DFT results

At the r2SCAN+rVV10, from the optical spectrum level, rhombohedral Na$_8$Au$_3$ [R-3m] shows a plasma energy of the free electrons of 3.88 eV. At the r2SCAN+rVV10, from the optical spectrum level, monoclinic Mo$_3$Al$_2$GeSi$_3$ [C2] shows a plasma energy of the free electrons of 2.70 eV. At the r2SCAN, from the optical spectrum level, orthorhombic NiPt$_2$ [Pnma] shows a plasma energy of the free electrons of 4.49 eV. At the r2SCAN, from the optical spectrum level, orthorhombic Pu$_2$Si$_3$ [Cmcm] shows a plasma energy of the free electrons of 1.52 eV. According to r2SCAN, from the optical spectrum, orthorhombic Hf$_3$AlC [Cmcm] has a plasma energy of the free electrons of 4.17 eV. According to r2SCAN, from the optical spectrum, trigonal La$_3$Ag$_2$Tl [P-3m1] has a plasma energy of the free electrons of 2.76 eV. At the r2SCAN, from the optical spectrum level, μ-Mo$_6$Fe$_7$ shows a plasma energy of the free electrons of 2.04 eV. According to r2SCAN, from the optical spectrum, tetragonal Ba$_4$SnSb [I4mm] has a plasma energy of the free electrons of 1.46 eV. According to r2SCAN, from the optical spectrum, triclinic Fe$_4$Ni$_3$ [P-1] has a plasma energy of the free electrons of 6.20 eV. At the r2SCAN, from the optical spectrum level, Ca3Cu2Al7 [R-3m] shows a plasma energy of the free electrons of 4.72 eV. At the r2SCAN+rVV10, from the optical spectrum level, orthorhombic IrGa$_2$ [Cmcm] shows a plasma energy of the free electrons of 4.52 eV. At the r2SCAN+rVV10, from the optical spectrum level, monoclinic CaBi$_2$ [C2/m] shows a plasma energy of the free electrons of 4.64 eV. According to r2SCAN, from the optical spectrum, tetragonal Fe$_6$RhSi [P4/mmm] has a plasma energy of the free electrons of 5.08 eV. According to r2SCAN, from the optical spectrum, Mn6Ga2C [P4/mmm] has a plasma energy of the free electrons of 3.45 eV. According to r2SCAN, from the optical spectrum, Sc4S3 [Cmmm] has a plasma energy of the free electrons of 2.92 eV. At the r2SCAN, from the optical spectrum level, orthorhombic Sr$_4$Ag$_3$Zn [Pmm2] shows a plasma energy of the free electrons of 3.65 eV.